Formula  Symmetry  Case  Method  Remark  Result
GaAu₂Mn  Fm-3m  -  HSE06  -  volume 17 Å³/atom
molybdenum dinitride  P6₃/mmc  +2.4% uniaxial strain along [1-100]  PBEsol  -  volume 9 Å³/atom
Pt4Ag  R-3m  -  EAM (force field)  without LO-TO splitting  highest zone-center phonon 166 cm-1
Al₃Rh₂Mn  P4/mmm  +0.75% biaxial strain in the (001) plane  LDA  -  volume 13 Å³/atom
RaSrBiAsO6  R3  -  PBEsol  -  hole mass (harmonic mean over directions) 0.961 m_e; elastic constant C11 180.6 GPa; elastic constant C12 114.2 GPa; elastic constant C13 94.58 GPa; elastic constant C33 212.7 GPa
dialuminum tritelluride  Cc  at 2 GPa  r2SCAN  -  lowest optical phonon at the zone centre (negative if imaginary) 46.07 cm⁻¹; mean electronic relative permittivity 7.511; long-wavelength refractive index (mean over directions) 2.741
Sr3Ca3CoCu2Al3  Cm  at 0.5 GPa  HSE06  -  computed band gap 0.0 eV
Sn₃HfS₃Se₅  P3m1  +1.5% uniaxial strain along [11-20], other dimensions held  SCAN  -  computed smallest direct gap 1.142 eV
AlGeO₃  P-31m  at 5 GPa  LAK  -  volume 12 Å³/atom
MoO₂I₂  C2/c  -  r2SCAN+rVV10  -  lowest optical phonon at the zone centre (negative if imaginary) 40.19 cm⁻¹
TaSr₂NO₃  Cmcm  -  r2SCAN+rVV10  -  volume 15 Å³/atom
AlGa₃N₂Sb₂  Cmm2  on the lattice of Ga3AlN2As2  LDA  -  density of states within about 0.2 eV of the Fermi level 0.329 states/eV per atom
CsBeAs  P63/mmc  -  r2SCAN  -  lowest optical phonon at the zone centre (negative if imaginary) 41.80 cm⁻¹
Sb4Te4SeS  P2/m  -  TASK  -  hole mass (harmonic mean over directions) 0.117 m_e
Sc2InAlN4  P4mm  +2.25% biaxial strain in the (001) plane  TASK  -  computed band gap 1.1 eV
AgRuMo₄W₂  Pmmm  -  HSE06  doubtful: it includes the strain energy of another functional's geometry  formation energy 0.4 eV/atom
Mo₂TaN  C2/m  on the lattice of TaV2N  HSE06  -  density of states within about 0.2 eV of the Fermi level 0.397 states/eV per atom; mean Fermi velocity 6.610 10⁵ m/s
Co₄P₄Se₃S  R3  -  r2SCAN  -  formation energy -0.5 eV/atom
ordered Sr₀.₂₅Ca₀.₇₅O  P-43m  -  r2SCAN+D4  -  highest zone-centre vibration of the computed cell 453.1 cm⁻¹; energy of mixing from CaO and SrO in the F-43m structure 11.14 meV/atom
MgBaO₂  P3₁21  -  r2SCAN  -  static dielectric constant 12
CsSnH2Br  Cm  -  HISS  -  computed smallest direct gap 3.168 eV; hole mass (harmonic mean over directions) 0.761 m_e; shear modulus (Hill average) 3.90 GPa; Young's modulus (Hill average) 10.31 GPa; Poisson's ratio (Hill average) 0.322; longitudinal speed of sound in a polycrystal 2.003 km/s
Y₂CN₂O₂  P-3m1  -1.5% biaxial strain in the (0001) plane  r2SCAN  -  lattice constant a 3.651 Å; lattice constant c 8.278 Å; density 4.341 g/cm³; mean distance to the nearest neighbour 1.783 Å; shortest distance from C to its first shell of neighbours 1.229 Å; longest distance from C to its first shell of neighbours 1.229 Å
ordered Cs₀.₂₅K₀.₇₅Cl  Cmmm  +3% biaxial strain in the (010) plane  PET-OMAD-S (machine-learned potential)  -  energy relative to the unstrained cell 7.008 meV/atom; mean in-plane stress, positive in tension 1.031 GPa
GaCoGe  P4/nmm  -  r2SCAN  -  volume 14 Å³/atom
Al₃GaSb₃As  Pmm2  -0.75% biaxial strain in the (100) plane  HSE06  -  longest distance from As to its first shell of neighbours 2.535 Å; strain normal to the (100) plane 0.453 %
Cu2In2TeS3  C2  -  PBEsol  doubtful: the gap is so narrow that the bands may be crossed or inverted  computed band gap 0.1 eV
TaO₂H  R3m  -  r2SCAN+D3(BJ)  -  lowest optical phonon at the zone centre (negative if imaginary) 387.3 cm⁻¹
La2S3  R-3c  -  PBEsol  -  bulk modulus 58 GPa
OsNbP  F-43m  -  r2SCAN  -  formation energy -0.5 eV/atom
PdPt₂NiV₂  Pmm2  -  PBEsol  -  longitudinal speed of sound in a polycrystal 5.421 km/s; transverse speed of sound in a polycrystal 2.844 km/s; elastic Debye temperature 399.1 K
GaPd₄  Cmmm  -  LDA  doubtful: it includes the strain energy of another functional's geometry  formation energy -0.3 eV/atom
Sn₄Cr  Im-3m  on the lattice of CrAl4  AM05  -  density of states within about 0.2 eV of the Fermi level 0.616 states/eV per atom; spin polarisation near the Fermi level 17.90 %; largest spin moment on one atom 1.332 μB